formula  symmetry  system  functional  remark  result
ordered Mg₀.₅Zn₀.₅O  I4̄2d  neutral oxygen monovacancy, 32-atom supercell at +0.75% equibiaxial strain parallel to (001), pure elements as reservoirs  SCAN+rVV10  doubtful: it includes the strain energy of another functional's geometry  defect formation energy 5.38 eV
Yb4As3  I-43d  Sr substituting for Yb, 1 in 16  HSE06  -  density of states within about 0.4 eV of the Fermi level 0.526 states/eV per atom
ScSe₂  -  neutral selenium monovacancy (4-fold site) in a sheet, 36 atoms per supercell  HISS  -  ionization energy 6.86 eV
MoSnV₄  Amm2  -  MACE-MPA-0 (machine-learned potential)  -  transverse speed of sound in a polycrystal 2.853 km/s; elastic Debye temperature 386.2 K
VNi5  Cmmm  -  PBEsol  -  volume 10.6 Å³/atom
In2PSb  P-1  Te substituting for P (6-fold site), 1 in 9  LDA  -  density of states within about 0.4 eV of the Fermi level 0.345 states/eV per atom
LaPS  Pnma  -  HSE06  -  calculated widest gap near the Fermi level 0.765 eV; calculated gap between filled and empty levels 0.765 eV
MoSTe  -  isolated sheet  r2SCAN+rVV10  -  electron affinity 4.08 eV